DFT results

tetragonal Ca3Sc2O6 (space group I4/mmm), in the Ca3Al2O6 lattice
functional: DFT-HSE06
computed E_gap: 4.58 eV

trigonal PbMnMgF6 (space group P312)
functional: rSCAN
computed E_gap: 3.13 eV